Simulation summary

Compound & Space group & Functional & Result \\
\hline
monoclinic MoYN$_3$ & C2/c, monoclinic & Boltzmann equation in the hybrid HSE06 & ratio of coherences' conductivity κ$_C$ to total lattice thermal conductivity at 300 K (Boltzmann equation, HSE06) 5.00 %; highest-to-lowest directional ratio of lattice thermal conductivity κ$_l$ at 300 K obtained by solving the BTE with HSE06 1.93; lowest principal lattice thermal conductivity (LTC) at 300 K from an HSE06 phonon BTE calculation 5.06 W m⁻¹ K⁻¹; mode-averaged phonon linewidth normalized by frequency at 300 K with the HSE06 hybrid functional 1.7 %; HSE06 lattice thermal conductivity κ$_{lat}$ at 300 K, averaged over x, y and z 7.01 W m⁻¹ K⁻¹ \\
FeAs2O6 & P-31m & Boltzmann equation in the hybrid HSE06 & ratio of coherences' conductivity κ$_C$ to total lattice thermal conductivity at 300 K (Boltzmann equation, HSE06) 1.52 %; mode-averaged phonon linewidth normalized by frequency at 300 K with the HSE06 hybrid functional 1.0 % \\
Ni2Mn3O8 & C2/m & Boltzmann equation in the hybrid HSE06 & ratio of coherences' conductivity κ$_C$ to total lattice thermal conductivity at 300 K (Boltzmann equation, HSE06) 1.24 %; mode-averaged relative phonon linewidth ⟨Γ/ω⟩ (HSE06 + BTE, 300 K) 0.92 % \\
orthorhombic SrSi$_6$N$_8$ & Imm2, orthorhombic & Boltzmann equation in the hybrid HSE06 & ratio of coherences' conductivity κ$_C$ to total lattice thermal conductivity at 300 K (Boltzmann equation, HSE06) 2.53 %; mode-averaged relative phonon linewidth ⟨Γ/ω⟩ (HSE06 + BTE, 300 K) 0.97 %; mean phonon thermal conductivity at 300 K from Boltzmann transport with the HSE06 hybrid functional 14.30 W m⁻¹ K⁻¹; directionally averaged HSE06 κ$_L$ at 300 K with 20 nm grains 6.5 W m⁻¹ K⁻¹ \\
MgAgAs-type PtTiGe & - & Boltzmann equation in the hybrid HSE06 & ratio of coherences' conductivity κ$_C$ to total lattice thermal conductivity at 300 K (Boltzmann equation, HSE06) 0.83 %; highest-to-lowest directional ratio of lattice thermal conductivity κ$_l$ at 300 K obtained by solving the BTE with HSE06 1.00; lowest principal lattice thermal conductivity (LTC) at 300 K from an HSE06 phonon BTE calculation 30.16 W m⁻¹ K⁻¹; mode-averaged relative phonon linewidth ⟨Γ/ω⟩ (HSE06 + BTE, 300 K) 0.36 %; HSE06 lattice thermal conductivity κ$_{lat}$ at 300 K, averaged over x, y and z 30.16 W m⁻¹ K⁻¹ \\
orthorhombic ordered In$_{0.5}$Al$_{0.5}$N & Pna2$_1$, orthorhombic & Boltzmann equation in the hybrid HSE06 & ratio of coherences' conductivity κ$_C$ to total lattice thermal conductivity at 300 K (Boltzmann equation, HSE06) 0.19 %; highest-to-lowest directional ratio of lattice thermal conductivity κ$_l$ at 300 K obtained by solving the BTE with HSE06 1.07; lowest principal lattice thermal conductivity (LTC) at 300 K from an HSE06 phonon BTE calculation 52.60 W m⁻¹ K⁻¹; mode-averaged relative phonon linewidth ⟨Γ/ω⟩ (HSE06 + BTE, 300 K) 0.40 %; HSE06 lattice thermal conductivity κ$_{lat}$ at 300 K, averaged over x, y and z 54.8 W m⁻¹ K⁻¹ \\
rhombohedral GaZnAsS & R3m, rhombohedral & Boltzmann equation in the hybrid HSE06 & ratio of coherences' conductivity κ$_C$ to total lattice thermal conductivity at 300 K (Boltzmann equation, HSE06) 0.52 %; highest-to-lowest directional ratio of lattice thermal conductivity κ$_l$ at 300 K obtained by solving the BTE with HSE06 1.02; lowest principal lattice thermal conductivity (LTC) at 300 K from an HSE06 phonon BTE calculation 19.70 W m⁻¹ K⁻¹; mode-averaged relative phonon linewidth ⟨Γ/ω⟩ (HSE06 + BTE, 300 K) 1.41 %; HSE06 lattice thermal conductivity κ$_{lat}$ at 300 K, averaged over x, y and z 20.01 W m⁻¹ K⁻¹ \\
monoclinic Y$_2$O$_4$ & C2/m, monoclinic & Boltzmann equation in the hybrid HSE06 & ratio of coherences' conductivity κ$_C$ to total lattice thermal conductivity at 300 K (Boltzmann equation, HSE06) 1.16 %; highest-to-lowest directional ratio of lattice thermal conductivity κ$_l$ at 300 K obtained by solving the BTE with HSE06 1.18; smallest principal value of the lattice thermal conductivity tensor at 300 K (HSE06) 15.11 W m⁻¹ K⁻¹; mode-averaged relative phonon linewidth ⟨Γ/ω⟩ (HSE06 + BTE, 300 K) 1.23 %; mean phonon thermal conductivity at 300 K from Boltzmann transport with the HSE06 hybrid functional 16.93 W m⁻¹ K⁻¹ \\
fergusonite erbium tantalate & C2/c, monoclinic & Boltzmann equation in the hybrid HSE06 & ratio of coherences' conductivity κ$_C$ to total lattice thermal conductivity at 300 K (Boltzmann equation, HSE06) 6.82 %; highest-to-lowest directional ratio of lattice thermal conductivity κ$_l$ at 300 K obtained by solving the BTE with HSE06 1.62; lowest principal lattice thermal conductivity (LTC) at 300 K from an HSE06 phonon BTE calculation 4.26 W m⁻¹ K⁻¹; mode-averaged relative phonon linewidth ⟨Γ/ω⟩ (HSE06 + BTE, 300 K) 2.20 %; HSE06 lattice thermal conductivity κ$_{lat}$ at 300 K, averaged over x, y and z 5.76 W m⁻¹ K⁻¹ \\
chalcopyrite MgSnAs2 & I-42d & Boltzmann equation in the hybrid HSE06 & ratio of coherences' conductivity κ$_C$ to total lattice thermal conductivity at 300 K (Boltzmann equation, HSE06) 0.88 %; lattice thermal conductivity anisotropy κ$_{max}$/κ$_{min}$ at 300 K (HSE06) 1.06; smallest principal value of the lattice thermal conductivity tensor at 300 K (HSE06) 13.68 W m⁻¹ K⁻¹; mode-averaged phonon linewidth normalized by frequency at 300 K with the HSE06 hybrid functional 0.7 %; mean phonon thermal conductivity at 300 K from Boltzmann transport with the HSE06 hybrid functional 13.97 W m⁻¹ K⁻¹ \\
Ca3Al2O6 & I4/mmm & Boltzmann equation in the hybrid HSE06 & ratio of coherences' conductivity κ$_C$ to total lattice thermal conductivity at 300 K (Boltzmann equation, HSE06) 11.97 %; highest-to-lowest directional ratio of lattice thermal conductivity κ$_l$ at 300 K obtained by solving the BTE with HSE06 1.84; smallest principal value of the lattice thermal conductivity tensor at 300 K (HSE06) 4.37 W m⁻¹ K⁻¹; mode-averaged relative phonon linewidth ⟨Γ/ω⟩ (HSE06 + BTE, 300 K) 2.91 %; mean phonon thermal conductivity at 300 K from Boltzmann transport with the HSE06 hybrid functional 6.83 W m⁻¹ K⁻¹ \\
monoclinic SnCu$_3$P$_7$ & P2$_1$/m, monoclinic & Boltzmann equation in the hybrid HSE06 & ratio of coherences' conductivity κ$_C$ to total lattice thermal conductivity at 300 K (Boltzmann equation, HSE06) 4.88 %; lattice thermal conductivity anisotropy κ$_{max}$/κ$_{min}$ at 300 K (HSE06) 1.57; smallest principal value of the lattice thermal conductivity tensor at 300 K (HSE06) 2.54 W m⁻¹ K⁻¹; mode-averaged phonon linewidth normalized by frequency at 300 K with the HSE06 hybrid functional 1.4 %; mean phonon thermal conductivity at 300 K from Boltzmann transport with the HSE06 hybrid functional 3.14 W m⁻¹ K⁻¹ \\
trigonal Mg$_4$Bi$_2$O$_9$ & P$\bar{3}$c1, trigonal & Boltzmann equation in the hybrid HSE06 & ratio of coherences' conductivity κ$_C$ to total lattice thermal conductivity at 300 K (Boltzmann equation, HSE06) 5.57 %; highest-to-lowest directional ratio of lattice thermal conductivity κ$_l$ at 300 K obtained by solving the BTE with HSE06 1.19; lowest principal lattice thermal conductivity (LTC) at 300 K from an HSE06 phonon BTE calculation 6.93 W m⁻¹ K⁻¹; mode-averaged relative phonon linewidth ⟨Γ/ω⟩ (HSE06 + BTE, 300 K) 1.51 %; HSE06 lattice thermal conductivity κ$_{lat}$ at 300 K, averaged over x, y and z 7.38 W m⁻¹ K⁻¹ \\
orthorhombic gallium vanadate & Cmcm, orthorhombic & Boltzmann equation in the hybrid HSE06 & ratio of coherences' conductivity κ$_C$ to total lattice thermal conductivity at 300 K (Boltzmann equation, HSE06) 3.26 %; highest-to-lowest directional ratio of lattice thermal conductivity κ$_l$ at 300 K obtained by solving the BTE with HSE06 1.53; lowest principal lattice thermal conductivity (LTC) at 300 K from an HSE06 phonon BTE calculation 9.06 W m⁻¹ K⁻¹; mode-averaged relative phonon linewidth ⟨Γ/ω⟩ (HSE06 + BTE, 300 K) 1.87 %; HSE06 lattice thermal conductivity κ$_{lat}$ at 300 K, averaged over x, y and z 11.13 W m⁻¹ K⁻¹ \\
α-zirconium sulfate & - & Boltzmann equation in the hybrid HSE06 & ratio of coherences' conductivity κ$_C$ to total lattice thermal conductivity at 300 K (Boltzmann equation, HSE06) 46.03 %; highest-to-lowest directional ratio of lattice thermal conductivity κ$_l$ at 300 K obtained by solving the BTE with HSE06 1.39; lowest principal lattice thermal conductivity (LTC) at 300 K from an HSE06 phonon BTE calculation 1.13 W m⁻¹ K⁻¹; mode-averaged relative phonon linewidth ⟨Γ/ω⟩ (HSE06 + BTE, 300 K) 6.67 %; HSE06 lattice thermal conductivity κ$_{lat}$ at 300 K, averaged over x, y and z 1.32 W m⁻¹ K⁻¹ \\
AgCd2AlS4 & I-42m & Boltzmann equation in the hybrid HSE06 & ratio of coherences' conductivity κ$_C$ to total lattice thermal conductivity at 300 K (Boltzmann equation, HSE06) 3.09 %; highest-to-lowest directional ratio of lattice thermal conductivity κ$_l$ at 300 K obtained by solving the BTE with HSE06 1.06; lowest principal lattice thermal conductivity (LTC) at 300 K from an HSE06 phonon BTE calculation 2.79 W m⁻¹ K⁻¹; mode-averaged relative phonon linewidth ⟨Γ/ω⟩ (HSE06 + BTE, 300 K) 2.51 %; HSE06 lattice thermal conductivity κ$_{lat}$ at 300 K, averaged over x, y and z 2.9 W m⁻¹ K⁻¹ \\
rhombohedral ordered HgSe$_{0.25}$S$_{0.75}$ & R3m, rhombohedral & Boltzmann equation in the hybrid HSE06 & ratio of coherences' conductivity κ$_C$ to total lattice thermal conductivity at 300 K (Boltzmann equation, HSE06) 12.00 %; mode-averaged phonon linewidth normalized by frequency at 300 K with the HSE06 hybrid functional 6.8 % \\
tetragonal Ga$_3$CuAs$_2$Te$_2$ & P$\bar{4}$m2, tetragonal & Boltzmann equation in the hybrid HSE06 & ratio of coherences' conductivity κ$_C$ to total lattice thermal conductivity at 300 K (Boltzmann equation, HSE06) 0.55 %; lattice thermal conductivity anisotropy κ$_{max}$/κ$_{min}$ at 300 K (HSE06) 1.87; smallest principal value of the lattice thermal conductivity tensor at 300 K (HSE06) 7.31 W m⁻¹ K⁻¹; mode-averaged phonon linewidth normalized by frequency at 300 K with the HSE06 hybrid functional 0.7 %; mean phonon thermal conductivity at 300 K from Boltzmann transport with the HSE06 hybrid functional 11.54 W m⁻¹ K⁻¹ \\
CaCeV2O8 & I-4m2 & Boltzmann equation in the hybrid HSE06 & ratio of coherences' conductivity κ$_C$ to total lattice thermal conductivity at 300 K (Boltzmann equation, HSE06) 7.97 %; highest-to-lowest directional ratio of lattice thermal conductivity κ$_l$ at 300 K obtained by solving the BTE with HSE06 1.46; lowest principal lattice thermal conductivity (LTC) at 300 K from an HSE06 phonon BTE calculation 4.34 W m⁻¹ K⁻¹; mode-averaged relative phonon linewidth ⟨Γ/ω⟩ (HSE06 + BTE, 300 K) 2.41 %; HSE06 lattice thermal conductivity κ$_{lat}$ at 300 K, averaged over x, y and z 5 W m⁻¹ K⁻¹ \\
B8 aluminum phosphide & - & Boltzmann equation in the hybrid HSE06 & ratio of coherences' conductivity κ$_C$ to total lattice thermal conductivity at 300 K (Boltzmann equation, HSE06) 5.24 %; mode-averaged relative phonon linewidth ⟨Γ/ω⟩ (HSE06 + BTE, 300 K) 3.69 % \\
monoclinic Ga$_4$CaO$_7$ & C2/c, monoclinic & Boltzmann equation in the hybrid HSE06 & ratio of coherences' conductivity κ$_C$ to total lattice thermal conductivity at 300 K (Boltzmann equation, HSE06) 5.40 %; highest-to-lowest directional ratio of lattice thermal conductivity κ$_l$ at 300 K obtained by solving the BTE with HSE06 1.54; lowest principal lattice thermal conductivity (LTC) at 300 K from an HSE06 phonon BTE calculation 7.12 W m⁻¹ K⁻¹; mode-averaged relative phonon linewidth ⟨Γ/ω⟩ (HSE06 + BTE, 300 K) 1.19 %; HSE06 lattice thermal conductivity κ$_{lat}$ at 300 K, averaged over x, y and z 8.44 W m⁻¹ K⁻¹ \\
CaCuF4 & I4/mcm & Boltzmann equation in the hybrid HSE06 & ratio of coherences' conductivity κ$_C$ to total lattice thermal conductivity at 300 K (Boltzmann equation, HSE06) 12.00 %; mode-averaged phonon linewidth normalized by frequency at 300 K with the HSE06 hybrid functional 3.3 % \\
orthorhombic InCuSeS & I2$_1$2$_1$2$_1$, orthorhombic & Boltzmann equation in the hybrid HSE06 & ratio of coherences' conductivity κ$_C$ to total lattice thermal conductivity at 300 K (Boltzmann equation, HSE06) 1.89 %; lattice thermal conductivity anisotropy κ$_{max}$/κ$_{min}$ at 300 K (HSE06) 1.07; smallest principal value of the lattice thermal conductivity tensor at 300 K (HSE06) 5.49 W m⁻¹ K⁻¹; mode-averaged phonon linewidth normalized by frequency at 300 K with the HSE06 hybrid functional 2.8 %; mean phonon thermal conductivity at 300 K from Boltzmann transport with the HSE06 hybrid functional 5.66 W m⁻¹ K⁻¹ \\
monoclinic InMgAgSe$_3$ & Cm, monoclinic & Boltzmann equation in the hybrid HSE06 & ratio of coherences' conductivity κ$_C$ to total lattice thermal conductivity at 300 K (Boltzmann equation, HSE06) 3.55 %; lattice thermal conductivity anisotropy κ$_{max}$/κ$_{min}$ at 300 K (HSE06) 1.28; smallest principal value of the lattice thermal conductivity tensor at 300 K (HSE06) 1.75 W m⁻¹ K⁻¹; mode-averaged phonon linewidth normalized by frequency at 300 K with the HSE06 hybrid functional 3.4 %; mean phonon thermal conductivity at 300 K from Boltzmann transport with the HSE06 hybrid functional 1.96 W m⁻¹ K⁻¹ \\